Computed values

the gas-phase reaction SnMe3(NCO) → SnMe3 + NCO by PBE0-D3(BJ) → Sn-N distance to the leaving ligand in the reactant 2.049 Å, total Wiberg-Mayer bond order to the leaving ligand 0.68, relaxed force constant of the bond that breaks 228 N/m, Bader charge on the leaving ligand in the reactant -0.71 e, electronic dissociation energy to unrelaxed fragments 424 kJ/mol
gas-phase reaction SnMe3(NiPr2) → SnMe3 + NiPr2 by PBE0-D3(BJ) → Sn-N distance to the leaving ligand in the reactant 2.041 Å, total Wiberg-Mayer bond order to the leaving ligand 0.80, relaxed force constant of the bond that breaks 257 N/m, Bader charge on the leaving ligand in the reactant -0.56 e, electronic dissociation energy to unrelaxed fragments 276 kJ/mol
gas-phase reaction Sn(NiPr2)4 → Sn(NiPr2)3 + NiPr2 by PBE0-D3(BJ) → Sn-N distance to the leaving ligand in the reactant 2.050 Å, total Wiberg-Mayer bond order to the leaving ligand 0.78, relaxed force constant of the bond that breaks 241 N/m, Bader charge on the leaving ligand in the reactant -0.55 e, electronic dissociation energy to unrelaxed fragments 271 kJ/mol
gas-phase reaction Sn(NEtMe)4 → Sn(NEtMe)3 + NEtMe by PBE0-D3(BJ) → Sn-N distance to the leaving ligand in the reactant 2.042 Å, total Wiberg-Mayer bond order to the leaving ligand 0.75, relaxed force constant of the bond that breaks 233 N/m, Bader charge on the leaving ligand in the reactant -0.53 e, electronic dissociation energy to unrelaxed fragments 250 kJ/mol
gas-phase reaction Sn(NH2)(NMe2)3 → Sn(NMe2)3 + NH2 by PBE0-D3(BJ) → Sn-N distance to the leaving ligand in the reactant 2.030 Å, total Wiberg-Mayer bond order to the leaving ligand 0.82, relaxed force constant of the bond that breaks 256 N/m, Bader charge on the leaving ligand in the reactant -0.53 e, electronic dissociation energy to unrelaxed fragments 323 kJ/mol
gas-phase reaction SnMe3(NC4H8) → SnMe3 + NC4H8, NC4H8: pyrrolidino by PBE0-D3(BJ) → Sn-N distance to the leaving ligand in the reactant 2.043 Å, total Wiberg-Mayer bond order to the leaving ligand 0.78, relaxed force constant of the bond that breaks 255 N/m, Bader charge on the leaving ligand in the reactant -0.57 e, electronic dissociation energy to unrelaxed fragments 279 kJ/mol
gas-phase reaction SnMe3(NHtBu) → SnMe3 + NHtBu by PBE0-D3(BJ) → Sn-N distance to the leaving ligand in the reactant 2.043 Å, total Wiberg-Mayer bond order to the leaving ligand 0.82, relaxed force constant of the bond that breaks 252 N/m, Bader charge on the leaving ligand in the reactant -0.56 e, electronic dissociation energy to unrelaxed fragments 302 kJ/mol
gas-phase reaction Sn(hmds)2 → Sn(hmds) + hmds, hmds: bis(trimethylsilyl)amido by PBE0-D3(BJ) → Sn-N distance to the leaving ligand in the reactant 2.086 Å, total Wiberg-Mayer bond order to the leaving ligand 0.86, relaxed force constant of the bond that breaks 211 N/m, Bader charge on the leaving ligand in the reactant -0.60 e, electronic dissociation energy to unrelaxed fragments 350 kJ/mol
gas-phase reaction SnCl2(NMe3) → SnCl2 + NMe3 by PBE0-D3(BJ) → Sn-N distance to the leaving ligand in the reactant 2.400 Å, total Wiberg-Mayer bond order to the leaving ligand 0.41, relaxed force constant of the bond that breaks 75 N/m, Bader charge on the leaving ligand in the reactant 0.12 e, electronic dissociation energy to unrelaxed fragments 125 kJ/mol
the gas-phase reaction SnF4(NMe3) → SnF4 + NMe3 by PBE0-D3(BJ) → Sn-N distance to the leaving ligand in the reactant 2.266 Å, total Wiberg-Mayer bond order to the leaving ligand 0.40, relaxed force constant of the bond that breaks 115 N/m, Bader charge on the leaving ligand in the reactant 0.22 e, electronic dissociation energy to unrelaxed fragments 204 kJ/mol